DFT results

HSE06+D3 run on Bi2Se4Sn in R-3m finished: computed direct gap Eg^dir = 0.52 eV, calculated density = 7.50 g/cm3, energy relative to competing phases = 10 meV atom⁻¹